Calculated properties

At the r2SCAN+rVV10 level, AcHICl (R3m) (at 300 K) shows a phonon thermal conductivity (κph) of 4.2 W/(m K), an isotopically pure lattice thermal conductivity of 4.3 W/(m K), a κ_lat (grain size 100 nm) of 2.6 W/(m K), a thermal diffusivity due to phonons of 3.6 mm²/s, a constant-volume heat capacity of 1.16 MJ/(m³ K) and an anharmonic phonon line width in % of frequency (heat-capacity-weighted average) of 1.6.
According to r2SCAN with spin–orbit coupling, Na2ZnGe (Cmcm) (remark: The undoped crystal's own electrons and holes change the coefficient by 10 μV/K or more up to 10²⁰ per cm³ at 300 K, up to 10²⁰ at 600 K and up to 10²⁰ at 900 K, and the second set's often at heavier doping and lower temperature too. Those values, of which some even have their sign reversed, hang on the overlap, and on giving electrons and holes the same relaxation time. r2SCAN can close a real gap. HSE06 gives these bands no gap) has a σc/τ (undoped, 300 K) of 18 ×10¹⁸ per Ω m s, a σc/τ (undoped, 600 K) of 25 ×10¹⁸ per Ω m s and a σc/τ (undoped, 900 K) of 34 ×10¹⁸ per Ω m s.
At the DFT (r2SCAN) level, Sc2Zn5Al (No. 38) shows a median phonon energy weighted by contribution to the resistivity at 77 K of 13 meV.
At the r2SCAN+U level, Ba2MnB6O12 (R-3) shows a highest lattice vibrational frequency of 1540 1/cm, a DOS-weighted average phonon frequency ωav of 573 1/cm, a θD (from mean phonon frequency) of 1099 K, a max. phononic bandgap width of 180 1/cm, a zero-point energy of 106.6 meV atom⁻¹ and a specific isochoric heat capacity cv at T = 298 K of 0.537 kJ/(kg K).